Computed values

Within the RPA on the rivals' mixture (on r²SCAN's orbitals), Ta4CN3 [#187] is found to have an E_RPA(compound) − E_RPA(competing phases) of 85 meV per atom.